At the r2SCAN+rVV10 level, RhNb(110) [P4/mmm] shows a surface energy σ of 2.95 J/m^2.
According to r2SCAN meta-GGA, Au4ThCs(0001) [P6/mmm] (alternative slab cut) has a surface energy σ of 0.41 J/m^2.